First-principles data

When dicobalt silicide [Pnma] (spins alternating (010) planes) is calculated with LDA (remark: doubtful: it includes the strain energy of another functional's geometry), the ΔE vs. the FM-initialized calculation is 2.72 meV per Co atom.
We ran r2SCAN on K3Sb2Cl9 [P321] (-1.5% biaxial strain in the (0001) plane) and found that its electron band mass is 0.97 mₑ.
When nickel disilicide [Fm-3m] is calculated with SevenNet-l3i5 (machine-learned potential), the Hill-averaged shear modulus GH is 17.16 GPa, the aggregate Young's modulus Y (VRH) is 49.65 GPa, the elastic modulus C11 is 169.9 GPa, the elastic modulus C12 is 147.7 GPa, the elastic modulus C44 is 22.97 GPa and the Voigt-Reuss-Hill Poisson ratio ν_VRH is 0.447.
When HfSi2O6 [C2] (+0.8% biaxial strain in the (001) plane) is calculated with PBE, the electron band mass is 0.56 mₑ.
When Mg2GeHfO6 [Cc] is calculated with r2SCAN, the calculated Eg (direct) is 3.908 eV.
We ran PBE+U on Mn2K3O2F7 [C2/c] and found that its volume is 15.6 Å³ per atom.
When Bi2S3 [R-3m] (+1.5% biaxial strain in the (0001) plane, other dimensions held) is calculated with r2SCAN+D3(BJ), the lowest zone-center optical phonon frequency (negative if imaginary) is 39.38 cm-1.
When MoP [P-6m2] is calculated with r2SCAN, the mean density of states in a window of roughly ±0.2 eV centred on EF is 0.372 states/eV per atom and the Fermi velocity averaged over the Fermi surface is 6.418 10⁵ m/s.